Ruddlesden-Popper-type Ca3Ti2O7, stress-free, space group Cmc21, the ideal Ruddlesden-Popper cell's axes a ≤ b, single domain at 0 K and fixed strain
functional: r2SCAN+rVV10 with its own Born charges and ε∞
remark: this method missed its lab check; the cell is polar, so this may be a frozen ferroelectric's response
static permittivity along a: 89.7
static permittivity along b: 89.7
static permittivity along c: 24.9

perovskite SrHfO3, stress-free, space group Pnma, pseudocubic axes a ≤ b ≤ c, single domain at 0 K and fixed strain
functional: r2SCAN+rVV10 with its own Born charges and ε∞
static permittivity along a: 27.3
static permittivity along b: 26.4
static permittivity along c: 26.4